{"formula": "orthorhombic ThCo3", "sg": "Cmcm", "case": "(110) slab", "xc": "r2SCAN", "remark": "perhaps lowered by a distortion", "surface energy [J m-2]": 1.31}
{"formula": "trigonal LaMn2N2", "sg": "P-3m1", "case": "(20-21) slab", "xc": "r2SCAN", "surface energy [J m-2]": 1.34}
{"formula": "orthorhombic BaMgTe2", "sg": "Pnma", "case": "(101) slab", "xc": "r2SCAN+rVV10", "remark": "perhaps lowered by a distortion", "surface energy [J m-2]": 0.51}
{"formula": "tetragonal V4Mn4C", "sg": "P4/mmm", "case": "(001) slab", "xc": "r2SCAN", "surface energy [J m-2]": 1.81}
{"formula": "Fr2CsAu3Bi2", "sg": "R-3m", "case": "(0001) surface", "xc": "r2SCAN", "surface energy [J m-2]": 0.11}
{"formula": "triclinic Sr3Ca3Ti2Ge4O18", "sg": "P1", "case": "(011) slab", "xc": "r2SCAN", "surface energy [J m-2]": 1.28}
{"formula": "tetragonal NbO(PO4)", "sg": "P4_12_12", "case": "(201) slab", "xc": "r2SCAN", "surface energy [J m-2]": 0.98}
{"formula": "Ru3GaGe2", "sg": "P4/mmm", "case": "(103) surface", "xc": "r2SCAN", "surface energy [J m-2]": 1.64}
{"formula": "trigonal Nb2V4O9", "sg": "P-3c1", "case": "(10-10) slab", "xc": "r2SCAN", "surface energy [J m-2]": 1.61}
{"formula": "Fr3(TeO3)At", "sg": "P3", "case": "(0001) surface", "xc": "r2SCAN", "remark": "may be polar", "surface energy [J m-2]": 0.33}
{"formula": "orthorhombic Li2BaGe", "sg": "Pmmn", "case": "(101) slab", "xc": "r2SCAN", "surface energy [J m-2]": 0.47}
{"formula": "orthorhombic La5RuTl2", "sg": "Pbam", "case": "(010) slab", "xc": "r2SCAN", "surface energy [J m-2]": 0.78}
{"formula": "tetragonal Sm2MoMn2FeGe4", "sg": "P-4m2", "case": "(104) slab", "xc": "r2SCAN", "surface energy [J m-2]": 1.31}
{"formula": "hexagonal MnIr4Ga", "sg": "P-6m2", "case": "(10-12) slab", "xc": "r2SCAN", "surface energy [J m-2]": 2.06}
{"formula": "cubic Mn2Al3", "sg": "P4_132", "case": "(110) slab", "xc": "r2SCAN", "surface energy [J m-2]": 1.49}
{"formula": "triclinic KCoO2", "sg": "P1", "case": "(110) slab", "xc": "r2SCAN", "surface energy [J m-2]": 0.33}
{"formula": "tetragonal LiCdCo2Mn4S8", "sg": "P-42m", "case": "(102) slab", "xc": "r2SCAN", "surface energy [J m-2]": 0.62}
{"formula": "tetragonal BaMnO2", "sg": "I-42d", "case": "(101) slab", "xc": "r2SCAN", "remark": "may be polar", "surface energy [J m-2]": 0.77}
{"formula": "trigonal CsRb2I2", "sg": "P-3m1", "case": "(01-12) slab", "xc": "r2SCAN+rVV10", "surface energy [J m-2]": 0.12}
{"formula": "orthorhombic W2MnB4", "sg": "Immm", "case": "(001) slab", "xc": "r2SCAN", "surface energy [J m-2]": 2.26}
{"formula": "Cs2SrCdI6", "sg": "I4/m", "case": "(112) surface", "xc": "r2SCAN+rVV10", "surface energy [J m-2]": 0.27}
{"formula": "Mn4OsIr2Ga", "sg": "I-4m2", "case": "(112) surface", "xc": "r2SCAN", "surface energy [J m-2]": 1.99}
{"formula": "tetragonal PCl5", "sg": "P4/nmm", "case": "(001) slab", "xc": "r2SCAN+rVV10", "surface energy [J m-2]": 0.17}
{"formula": "monoclinic MnNS", "sg": "C2/m", "case": "(112) slab", "xc": "r2SCAN+rVV10", "surface energy [J m-2]": 0.45}